Formula  Symmetry  Functional  Remark  E_f [eV per atom]
CaSF6  C2  DFT-LDA  doubtful: it includes the strain energy of another functional's geometry  -2.62
ordered Cs0.5Rb0.5AuTeSe2  C2  OFR2  -  -0.50
CaMg2P2  P-3m1  DFT (PBEsol)  -  -0.98
Si2GeSSe5  P3m1  DFT-LDA  -  -0.32